binary-encounter-Bethe (BEB) theory on Hartree-Fock orbitals with an ωB97M-V threshold gives gaseous SnMeBr3 (name: tribromo(methyl)tin) (remark: not checked against measurements) a total electron-impact ionization cross section at 12 eV of 0.430 Å².
binary-encounter-Bethe (BEB) theory on Hartree-Fock orbitals with an ωB97M-V threshold predicts that gaseous POBr3 (name: tribromooxophosphorus) (remark: not checked against measurements) has a total electron-impact ionization cross section at 12 eV of 0.249 Å² and a total electron-impact ionization cross section at 15 eV of 1.98 Å².
binary-encounter-Bethe (BEB) theory on G0W0 levels//ωB97X-D3(BJ) predicts that gaseous GaH3(PH3) (name: trihydrido(phosphine)gallium) (remark: not checked against measurements) has a total electron-impact ionization cross section at 12 eV of 0.565 Å², a total electron-impact ionization cross section at 15 eV of 1.77 Å², a total electron-impact ionization cross section at 20 eV of 4.16 Å², a total electron-impact ionization cross section at 30 eV of 7.18 Å², a total electron-impact ionization cross section at 50 eV of 9.27 Å² and a total electron-impact ionization cross section at 70 eV of 9.49 Å².
binary-encounter-Bethe (BEB) theory on G0W0 levels//ωB97X-D3(BJ) gives gaseous B2Cl4 (name: diboron tetrachloride) (remark: not checked against measurements) a total electron-impact ionization cross section at 12 eV of 0.112 Å², a total electron-impact ionization cross section at 15 eV of 1.81 Å², a total electron-impact ionization cross section at 20 eV of 5.88 Å², a total electron-impact ionization cross section at 30 eV of 11.5 Å², a total electron-impact ionization cross section at 50 eV of 15.9 Å² and a total electron-impact ionization cross section at 70 eV of 16.6 Å².
binary-encounter-Bethe (BEB) theory on G0W0 levels//ωB97X-D3(BJ) predicts that gaseous CrO2F (name: fluorodioxochromium) (remark: not checked against measurements) has a total electron-impact ionization cross section at 12 eV of 0.0106 Å², a total electron-impact ionization cross section at 15 eV of 0.288 Å², a total electron-impact ionization cross section at 20 eV of 1.61 Å², a total electron-impact ionization cross section at 30 eV of 3.76 Å², a total electron-impact ionization cross section at 50 eV of 6.01 Å² and a total electron-impact ionization cross section at 70 eV of 6.92 Å².
binary-encounter-Bethe (BEB) theory on Hartree-Fock orbitals with an ωB97M-V threshold predicts that gaseous NbF5(PMe3) (name: pentafluoro(trimethylphosphine)niobium) (remark: not checked against measurements) has a total electron-impact ionization cross section at 12 eV of 0.244 Å², a total electron-impact ionization cross section at 15 eV of 0.766 Å², a total electron-impact ionization cross section at 20 eV of 3.33 Å², a total electron-impact ionization cross section at 30 eV of 9.39 Å², a total electron-impact ionization cross section at 50 eV of 15.5 Å² and a total electron-impact ionization cross section at 70 eV of 17.7 Å².
binary-encounter-Bethe (BEB) theory on G0W0 levels//ωB97X-D3(BJ) predicts that gaseous B(SiCl3)Cl2 (name: dichloro(trichlorosilyl)borane) (remark: not checked against measurements) has a total electron-impact ionization cross section at 12 eV of 0.119 Å², a total electron-impact ionization cross section at 15 eV of 2.31 Å², a total electron-impact ionization cross section at 20 eV of 7.53 Å², a total electron-impact ionization cross section at 30 eV of 14.6 Å², a total electron-impact ionization cross section at 50 eV of 20.0 Å² and a total electron-impact ionization cross section at 70 eV of 20.9 Å².
binary-encounter-Bethe (BEB) theory on G0W0 levels//ωB97X-D3(BJ) gives gaseous MnO2 (name: manganese dioxide) (remark: not checked against measurements) a total electron-impact ionization cross section at 12 eV of 0.0966 Å², a total electron-impact ionization cross section at 15 eV of 0.714 Å², a total electron-impact ionization cross section at 20 eV of 2.06 Å², a total electron-impact ionization cross section at 30 eV of 3.93 Å², a total electron-impact ionization cross section at 50 eV of 5.78 Å² and a total electron-impact ionization cross section at 70 eV of 6.45 Å².
binary-encounter-Bethe (BEB) theory on G0W0 levels//ωB97X-D3(BJ) gives gaseous GaH2Br (name: bromodihydridogallium) (remark: not checked against measurements) a total electron-impact ionization cross section at 12 eV of 0.372 Å², a total electron-impact ionization cross section at 15 eV of 1.78 Å², a total electron-impact ionization cross section at 20 eV of 3.88 Å², a total electron-impact ionization cross section at 30 eV of 6.35 Å², a total electron-impact ionization cross section at 50 eV of 8.04 Å² and a total electron-impact ionization cross section at 70 eV of 8.20 Å².
binary-encounter-Bethe (BEB) theory on G0W0 levels//ωB97X-D3(BJ) predicts that gaseous NbCl5(NCMe) (name: (acetonitrile)pentachloroniobium) (remark: not checked against measurements) has a total electron-impact ionization cross section at 12 eV of 0.919 Å², a total electron-impact ionization cross section at 15 eV of 4.81 Å², a total electron-impact ionization cross section at 20 eV of 11.8 Å², a total electron-impact ionization cross section at 30 eV of 21.0 Å², a total electron-impact ionization cross section at 50 eV of 28.0 Å² and a total electron-impact ionization cross section at 70 eV of 29.1 Å².
binary-encounter-Bethe (BEB) theory on G0W0 levels//ωB97X-D3(BJ) gives gaseous SF3 (name: sulfur trifluoride) (remark: not checked against measurements) a total electron-impact ionization cross section at 12 eV of 0.0208 Å², a total electron-impact ionization cross section at 15 eV of 0.193 Å², a total electron-impact ionization cross section at 20 eV of 1.04 Å², a total electron-impact ionization cross section at 30 eV of 3.03 Å², a total electron-impact ionization cross section at 50 eV of 5.22 Å² and a total electron-impact ionization cross section at 70 eV of 6.13 Å².
binary-encounter-Bethe (BEB) theory on G0W0 levels//ωB97X-D3(BJ) gives gaseous CS2 (name: carbon disulfide) (remark: not checked against measurements) a total electron-impact ionization cross section at 12 eV of 0.638 Å², a total electron-impact ionization cross section at 15 eV of 1.82 Å², a total electron-impact ionization cross section at 20 eV of 4.05 Å², a total electron-impact ionization cross section at 30 eV of 6.85 Å², a total electron-impact ionization cross section at 50 eV of 8.81 Å² and a total electron-impact ionization cross section at 70 eV of 8.98 Å².